1. surface-hydroxylated anatase TiO2(001) (4.7 OH_t/nm²), Ti atom (in C6H15O3Ti; bonded to 3 O, and to 2 O of the surface) of the adsorbed product of the step O-H* + Ti(OEt)4 → O-Ti(OEt)3* + EtOH, coverage 0.78 per nm²: r2SCAN ΔSCF on r2SCAN+rVV10 geometries (remark: not checked against measurements; the real surface's full reconstruction is left out; the product may have lower forms; less sure for a transition metal in a compound) core-level Ti 2p3/2 binding-energy shift (relative to Ti bonded to 4 O in gaseous Ti(OEt)4) 0.46 eV, initial-state part of the Ti 2p3/2 shift (relative to Ti bonded to 4 O in gaseous Ti(OEt)4) 1.69 eV, final-state (screening) part of the Ti 2p3/2 shift (relative to Ti bonded to 4 O in gaseous Ti(OEt)4) -1.23 eV